Computed values

AlBaInTe4 (space group P4/nbm) / DFT (r2SCAN) / electronic permittivity by r2SCAN 6.83
AgGa5S8 (space group P-42m) / DFT (r2SCAN) / electronic permittivity by r2SCAN 5.55
NaCu2NbS4 (space group Ama2) / DFT (r2SCAN) / electronic permittivity by r2SCAN 4.80
4H-gallium selenide / DFT (r2SCAN) / electronic permittivity by r2SCAN 6.76 [lab value: GaSe (phase not stated): electronic permittivity 7.443 (high frequency)]
BeS2Zn (space group I-42d) / DFT (r2SCAN) / electronic permittivity by r2SCAN 5.23
Ga4O8Si (space group C2/m) / DFT (r2SCAN) / electronic permittivity by r2SCAN 3.47
Al2Cu2S3Se (space group C2) / DFT (r2SCAN) / electronic permittivity by r2SCAN 6.14
wurtzite silicon carbide / DFT (r2SCAN) / electronic permittivity by r2SCAN 6.59 [lab value: electronic permittivity 6.84 (2H, along c)]
AgGaHg2S4 (space group I-42m) / DFT (r2SCAN) / electronic permittivity by r2SCAN 7.99
CuAlSeS (space group I212121) / DFT (r2SCAN) / electronic permittivity by r2SCAN 6.47
AgAs2In3S2 (space group P-4m2) / DFT (r2SCAN) / electronic permittivity by r2SCAN 10.41
CuC3N3H4Cl (space group P-1) / DFT (r2SCAN) / electronic permittivity by r2SCAN 3.26
Ba16S32SiSn7 (space group P1) / DFT (r2SCAN) / electronic permittivity by r2SCAN 4.92
Mg2S3Zn (space group Cmc21) / DFT (r2SCAN) / electronic permittivity by r2SCAN 4.23
OPYZn (space group R-3m) / DFT (r2SCAN) / electronic permittivity by r2SCAN 7.65
HgCd4S5 (space group R3m) / DFT (r2SCAN) / electronic permittivity by r2SCAN 6.19